DFT results

Compound	System	Theory	Remark	Result
amorphous SiO2 with 1.4 free OH per nm²	ligand transfer O* + NbF5 → O-NbF4* + F*, which hands F to a top Si atom (originally bonded to 4 O), 1.45 nm² cell	r2SCAN+rVV10	not checked against measurements; a lower path may exist; one patch of a glass that a learned potential made; the site is in a strained three-membered ring; the surface is metastable, as it has a lower form	activation energy from the adsorbed state 1.14 eV; apparent activation barrier relative to the separated reactants -0.09 eV; reverse activation barrier, Ea,rev 1.52 eV; overall activation barrier (maximum energy increase from any state to a subsequent one) 1.14 eV
Si(100)-(2×1) slab fully Cl-capped at the dimers, one Cl per dimer atom	etch step (*Ge)2(*SiCl)SiCl + Cl(g) → (*Ge)2SiCl2 + *SiCl• (Cl• breaking the Si-Si dimer bond; Ge in place of two of the site's Si neighbours), in-plane supercell area: 1.18 nm2	RPBE//r2SCAN+rVV10	r2SCAN+rVV10 missed its lab check on barriers; a structure isn't fully relaxed; its electronic state is in doubt; other bonds change too; semilocal DFT tends to lower or remove radicals' barriers; the etchant has already bound at the start; the path was followed in a higher electronic state; the saddle may be that of another motion	barrier height above an intermediate 0.18 eV; overall activation barrier (maximum energy increase from any state to a subsequent one) 0.22 eV
uncovered monoclinic HfO2 (001)	etch step PF3(g) → F (on 2 Hf) + PF2 (on 1 Hf and 1 O) (PF3 breaking its P-F bond), in-plane supercell area: 1.06 nm2	ωB97M-V//r2SCAN+rVV10	not checked against measurements; the surface is metastable, as it has a lower form	activation energy from the adsorbed state 0.07 eV; apparent activation barrier relative to the separated reactants -0.77 eV; reverse activation barrier, Ea,rev 2.50 eV; overall activation barrier (maximum energy increase from any state to a subsequent one) 0.07 eV
clean Ru(0001) surface	reaction EtI → I* + C2H5* (EtI = iodoethane), 1.01 nm² periodic slab model	r2SCAN+rVV10	this method missed its lab check on barriers	activation barrier from the adsorbed state 0.15 eV; ΔETS (vs. separated reactants) -1.47 eV
otherwise H-terminated Si(001)-(2×1)	reaction GaCl3(g) → GaCl2* + Cl* (dissociative adsorption; GaCl2 goes to the Ge atom and Cl to the Si atom) at the two atoms of one dimer (bare Si and bare Ge), 2.36 nm² simulation cell	r2SCAN+rVV10	this method missed its lab check on barriers; a lower path may exist; no saddle was found	activation barrier relative to the start of the reaction pathway 0.00 eV
bare TiN(100)	reaction Ru(dmbd)(CO)3 → Ru(dmbd)(CO)2* + CO* (Ru(dmbd)(CO)3 = tricarbonyl(2,3-dimethylbutadiene)ruthenium) at a full inhibitor layer of butanethiol (bound by BuSH → C4H9S* + ½ H2; 5.6 per nm²), less one molecule per cell,, 1.78 nm² cell	optB88-vdW//r2SCAN+rVV10	not checked against measurements; a spectator ligand has slipped on or left its metal; from a constrained structure, not a true saddle; its electronic state is in doubt; other bonds change too; the inhibitors move aside, over an unknown barrier; the reference layer relaxed to a lower form	activation barrier from the adsorbed state 2.74 eV
model native oxide of Cu: Cu2O(100), bridging OH coverage 5.6 per nm²	reaction O-H* + HfCpCl3 → O-HfCl3* + CpH (HfCpCl3 = trichloro(cyclopentadienyl)hafnium), 1.43 nm² periodic slab model	optB88-vdW//r2SCAN+rVV10	r2SCAN+rVV10 missed its lab check on barriers; includes a rearrangement of the surface	activation barrier from the adsorbed state 0.96 eV
H-Ge(100) surface (2×1, 1 H on each dimer atom)	etch step (*Ge)2(*GeH)GeH + HCl(g) → (*Ge)2GeHCl + *GeH2 (HCl breaking the Ge-Ge dimer bond), lateral cell size: 1.28 nm²	RPBE//r2SCAN+rVV10	r2SCAN+rVV10 missed its lab check on barriers; a lower path may exist	activation energy from the adsorbed state 1.51 eV; transition state energy ETS referenced to the free reactants 1.59 eV; reverse activation barrier 1.69 eV; overall reaction barrier, taken as the greatest climb from any state to one after it 1.59 eV
hydroxylated monoclinic ZrO2 (-111) slab, 4.5 bridging OH per nm²	etch step *Zr + *OH + HF(g) + H2O(g) → *Zr-F + H2O(g) + H2O(g) (HF turning OH into H2O, with H2O as the proton's relay), in-plane supercell area: 1.33 nm2	r2SCAN+rVV10	not checked against measurements; no saddle was found; the barrier from the intact adsorbed state is unknown	Ea from the initial state of the path 0.00 eV; effective barrier including desorption, defined as the largest rise from any state to a later state 1.88 eV
stepped (000-1) surface of 4H-SiC (bilayer step height), all other surface sites capped by H	reaction Br* + H* → HBr(g) (recombinative desorption) at two neighbouring atoms of a step's edge (Si-Br and Si-H), 2.62 nm² simulation cell	ωB97M-V//r2SCAN+rVV10	r2SCAN+rVV10 missed its lab check on barriers; a spin crossing wasn't calculated; the saddle may be that of another motion	activation energy Ea 4.42 eV; reverse barrier height with respect to the products in their adsorbed state 0.03 eV
β-Si3N4(0001) with 6.0 Si-H and 6.0 NH per nm²	etch step (*N)2(*NH)SiH + HF(g) + H2O(g) → (*N)2(*NH)SiF + H2(g) + H2O(g) (HF replacing H, with H2O as the proton's relay), in-plane supercell area: 1.50 nm2	RPBE//r2SCAN+rVV10	r2SCAN+rVV10 missed its lab check on barriers	activation energy from the adsorbed state 1.75 eV; apparent activation barrier relative to the separated reactants 1.43 eV; energy barrier of the back reaction from the adsorbed products 2.75 eV
(0001) face of AlN with NH2 on three quarters of the surface aluminum atoms and NH3 on the remainder, after MoO2Cl2 converts one N-H* site to N-MoO2Cl* with loss of HCl	reaction MoO2Cl* + H2 → MoHOCl(OH)*, 1.00 nm² periodic slab model	r2SCAN+rVV10	not checked against measurements; the polar slab has an unscreened field; the precursor's own reaction is doubtful; the reference surface relaxed to a lower form	activation barrier from the adsorbed state 1.61 eV; ΔETS (vs. separated reactants) 1.52 eV; reaction energy before product desorption, relative to the separated reactants 0.74 eV